Computed values

Compound	Symmetry	Case	Method	Remark	Result	experimental value
Ag2Ni3Sn2	Cm	-	MACE-MPA-0 (machine-learned potential)	-	lowest Γ-point phonon frequency excluding acoustic modes (imaginary reported as negative) 55.44 cm⁻¹	-
TaSiAs	No. 129	Mn$_{Ta}$, 1 in 8	r²SCAN	-	substitution energy E$_{sub}$ 1.66 eV	-
Cd5MgS5Se	P31m	(10-10) surface, 6.2 Å film	r²SCAN+D3(BJ)-ATM	doubtful: it includes the strain energy of another functional's geometry	surface energy per unit area 0.55 J/m²	-
Zr$_{2}$IrAuSn$_{2}$	No. 160	-	MACE-MPA-0 (machine-learned potential)	-	E$_{form}$ -0.66 eV atom⁻¹	-
ordered WS$_{1.5}$Se$_{0.5}$	No. 31	ultrathin sheet, 1 layer	HSE03	doubtful	conduction band minimum below the vacuum level 3.37 eV	-
HfSSe	No. 156	-	HSE06	-	computed smallest direct gap 2.387 eV	-
AlN	F-43m	(110) surface, 9.3 Å film	SCAN	-	computed band gap 3.01 eV	bulk AlN (zinc blende, F-43m): band gap = 5.34 eV (indirect)
InBAsBi	No. 160	-	r²SCAN	-	DOS within ~0.2 eV of E$_{F}$ 0.047 states/eV per atom	-
Pb$_{3}$ZrTi$_{2}$O$_{9}$	No. 25	Zr$_{Pb}^{0}$ (site 1 of 2), 30-atom cell, from the pure elements	BLYP	doubtful: it includes the strain energy of another functional's geometry	formation enthalpy -2.48 eV	-
Cr$_{2}$TaNbO$_{8}$	No. 21	-	PBEsol	-	largest on-site spin moment 2.387 Bohr magnetons	-
ScGaAlInO$_{6}$	No. 146	-	r²SCAN	-	arithmetic mean of the Voigt and Reuss shear moduli 96.79 GPa; E$_{Hill}$ 251.4 GPa; elastic stiffness constant C$_{11}$ 367.6 GPa; elastic stiffness constant C$_{12}$ 168.4 GPa; elastic stiffness constant C$_{13}$ 127.1 GPa; elastic stiffness constant C$_{33}$ 309.4 GPa	-
SnGe$_{2}$SSe$_{2}$	No. 156	P$_{S}$, 1 in 4	PBEsol	-	substitution energy E$_{sub}$ 0.89 eV	-
SnScInSe$_{4}$	No. 22	-	PBEsol	-	ρ$_{calc}$ 5.597 g/cc; mean nearest-neighbour distance 2.727 Å; average nearest-neighbor distance around Sn (CN = 6) 2.819 Å	-
HfSnS$_{2}$Se$_{2}$	No. 10	-	r²SCAN+rVV10	-	arithmetic mean of the Voigt and Reuss shear moduli 19.95 GPa; E$_{Hill}$ 50.01 GPa; Poisson's ratio (Hill) 0.253	-
HfZrCN	No. 160	V$_{Zr}^{0}$, 28-atom cell	PW91	-	DOS within ~0.4 eV of E$_{F}$ 0.167 states/eV per atom	-
Ge$_{2}$SbAlTe$_{5}$	No. 156	V$_{Te}^{0}$ (next to 3 Ge and 3 Sb), 36-atom cell, from the pure elements	rVV10	doubtful	formation enthalpy 1.71 eV	-
ordered Zr$_{0.5}$Ti$_{0.5}$Si	No. 31	(100) face, 3.7 Å film	AM05	doubtful: it includes the strain energy of another functional's geometry	surface energy per unit area 2.19 J/m²	-
Cu$_{2}$Al$_{3}$	No. 166	(10$\bar{1}$1) face, 7.3 Å film	r²SCAN	doubtful	DOS within ~0.2 eV of E$_{F}$ 0.233 states/eV per atom	-
1T-SnSe2	P-3m1	sheet, 2 layers	PBEsol+D3	-	conduction band minimum below the vacuum level 5.41 eV	SnSe2 (P-3m1): electron affinity = 5.18 eV (n-type)
HfSeTe	No. 156	ultrathin sheet, 2 layers	LDA	-	DOS within ~0.2 eV of E$_{F}$ 0.235 states/eV per atom	-
ordered Mg$_{0.25}$Zn$_{0.75}$O	No. 8	(010) face, 8.1 Å film	r²SCAN	-	ionization potential 6.05 eV	-
Mg$_{2}$ZnSi$_{2}$	No. 13	(001) face, 10.0 Å film	PBE+D4	doubtful: it includes the strain energy of another functional's geometry	surface energy per unit area 0.90 J/m²	-
MgAl$_{4}$	No. 166	(10$\bar{1}$1) face, 5.0 Å film	PBE	doubtful	DOS within ~0.2 eV of E$_{F}$ 0.462 states/eV per atom	-
PdPtBr$_{4}$	-	ultrathin sheet	PBEsol	-	E$_{form}$ -0.39 eV atom⁻¹	-